RbSrH2F (P4/mmm, no. 123) by PET-MAD-S 1.6 (machine-learned potential) -> E_form -1.5 eV/atom
MgZn5S2Se2Te2 (P1, no. 1) by r²SCAN -> E_form -0.9 eV/atom